Calculated properties

Calculations on Be5Sb2Te4 in I41/amd with r²SCAN yield a density of 5.10 g/cm³, an energy above competing phases of 19 meV/atom and a cohesive energy of 3.34 eV/atom.
With HSE, we obtain for VK3Se4 in Pnma a calculated least direct gap of 2.07 eV and a calculated band gap with spin-orbit coupling of 2.05 eV.
Calculations on AlBiBa2O6 in P2_1/m with r²SCAN yield a net magnetic moment of 0.00 μB/atom.
With r²SCAN, we obtain for Nb4Zr3Y4C8 in C2/m a formation energy of -0.60 eV/atom.
Calculations on the BiGeSe2I(201) surface in C2/m with r²SCAN+D4 yield a surface energy of 0.18 J/m2.
Calculations on Ta2Al3Gd4TlO16 in C2/c with r²SCAN+rVV10 yield an elongation of the equilibrium shape of 1, a flatness of the equilibrium shape of 3.76, a share of the equilibrium shape on its main form of face of 66 %, a mean surface energy of the equilibrium shape of 0.85 J/m², a formation energy of a 5 nm particle of -3.282 eV per atom and a sphericity of the equilibrium shape of 0.69.
Calculations on nickel monophosphide in Pbca with r²SCAN yield a net magnetic moment of 0.00 μB/atom.
Calculations on La2Ac3Ni2Pd2In in P2/m with r²SCAN yield a net magnetic moment of 0.00 μB/atom.